First-principles data

| Compound | System | Theory | Result |
|---|---|---|---|
| Bi6/Ag(111) | lowest flat-lying form | r2SCAN+rVV10 | shortest Bi-Bi distance in the cluster 3.02 Å; nearest-neighbour distance to surface Ag 2.86 Å; Q_Bader of the cluster 0.45 e; net spin magnetization of the cluster by Hirshfeld partitioning 0.0 μ_B; cluster–support adhesion energy, E_adh (gas-phase cluster fixed in the adsorbed geometry as reference, positive for binding) 8.70 eV |
| a 2-atom Bi cluster on bare TaC(100) | lowest flat-lying form | r2SCAN+rVV10 | shortest Bi-Bi distance in the cluster 3.83 Å; nearest-neighbour distance to surface C 2.30 Å; Q_Bader of the cluster -0.06 e; net spin magnetization of the cluster by Hirshfeld partitioning 0.0 μ_B; cluster–support adhesion energy, E_adh (gas-phase cluster fixed in the adsorbed geometry as reference, positive for binding) 4.88 eV |
| Bi_5 adsorbed on pristine β-Mo2N(001) | lowest flat-lying form | DFT-PBEsol | shortest Bi-Bi distance in the cluster 3.16 Å; nearest-neighbour distance to surface N 2.68 Å; Q_Bader of the cluster -0.53 e; net spin magnetization of the cluster by Hirshfeld partitioning 0.0 μ_B; cluster–support adhesion energy, E_adh (gas-phase cluster fixed in the adsorbed geometry as reference, positive for binding) 15.33 eV |
| 3-atom bismuth nucleus on the clean TiC(100) surface | lowest flat-lying form | r2SCAN+rVV10 | shortest Bi-Bi distance in the cluster 3.13 Å; nearest-neighbour distance to surface C 2.26 Å; Q_Bader of the cluster 0.38 e; net spin magnetization of the cluster by Hirshfeld partitioning 0.0 μ_B; cluster–support adhesion energy, E_adh (gas-phase cluster fixed in the adsorbed geometry as reference, positive for binding) 5.35 eV |